Calculated properties

r2SCAN with HSE06 band edges run on ordered Mg0.25Zn0.75Se (space group P-43m), Ta substitutional on Mg (TaMg), ordered phase of the alloy (remark: a further charge may be stable) finished: highest stable charge = 3 e, lowest stable charge = 0.00 e
DD-RSH-CAM run on ordered Mg0.5Zn0.5Se (space group P-4m2), N substitutional on Se (NSe), ordered phase of the alloy (remark: a lower state may be missing; a further charge may be stable; this method missed its lab check) finished: highest stable charge = 3 e, lowest stable charge = -1 e
DD-RSH-CAM run on zinc-blende GaP (space group F-43m), interstitial Ar (remark: the carriers may be the host's own; a lower state may be missing; this method missed its lab check) finished: highest stable charge = 2 e, lowest stable charge = 0.00 e
DD-RSH-CAM run on ordered Hf0.5Zr0.5O2 (space group Cmmm), W substitutional on Hf (WHf) finished: highest stable charge = 2 e
DD-RSH-CAM run on ordered Ga0.75Al0.25P (space group P-43m), vanadium substitutional on Ga, ordered phase of the alloy (remark: this method missed its lab check) finished: highest stable charge = 0.00 e, lowest stable charge = -1 e
r2SCAN with HSE06 band edges run on ordered In0.25Al0.75As (space group P-43m), Na substitutional on Al (NaAl), ordered phase of the alloy finished: highest stable charge = 0.00 e, lowest stable charge = -2 e
r2SCAN with HSE06 band edges run on rhombohedral yttrium oxyfluoride, Sr substitutional on Y (SrY) (remark: a further charge may be stable; this method missed its lab check) finished: highest stable charge = 1 e, lowest stable charge = -1 e
HSE06 run on PZT 50/50 (Pb2ZrTiO6) (space group R3m), Ag substitutional on Zr (AgZr) (remark: a further charge may be stable) finished: highest stable charge = 3 e, lowest stable charge = -3 e